DFT results

Calculations on the Fe(Ga)-S(N) complex in wurtzite GaN (charge 0, spin 2, about Cs symmetry, nucleus: Ga with 4 N at 1.95 to 1.96 Å, 4.76 Å from the atom with the most spin) with DD-PBE0 on HSE06 geometries (remark: the isotropic part lacks core polarization) yield a Fermi contact term for ⁶⁹Ga of 10.4 MHz and a ⁶⁹Ga anisotropic hyperfine parameter b (A∥ = a + 2b) of 0.86 MHz. Calculations on the Li(Ga)-H(i) complex in beta-Ga2O3 (No. 12) (charge +1, spin 1, on the Ga site with 4 O at a mean 1.84 Å, about Cs symmetry, nucleus: Ga with 6 O at 1.93 to 2.07 Å, 2.0 Å from the atom with the most spin, mean of 2 alike) with r2SCAN on HSE06 geometries (remark: the isotropic part lacks core polarization; in a test radical the isotropic part was over 25% off the all-electron value) yield a Fermi contact term for ⁶⁹Ga of -30.7 MHz and a ⁶⁹Ga anisotropic hyperfine parameter b (A∥ = a + 2b) of -0.29 MHz. With r2SCAN on HSE06 geometries, we obtain for the B(Ga)-V(As) complex in zinc-blende GaAs (No. 216) (charge 0, spin 1/2, about Cs symmetry, nucleus: Ga with 4 As at 2.44 to 2.49 Å, 3.9 Å from the atom with the most spin, mean of 2 alike) (remark: this charge is never the stable one; the isotropic part lacks core polarization; in a test radical the isotropic part was over 25% off the all-electron value) a Fermi contact term for ⁶⁹Ga of 62.7 MHz and a ⁶⁹Ga anisotropic hyperfine parameter b (A∥ = a + 2b) of 1.59 MHz.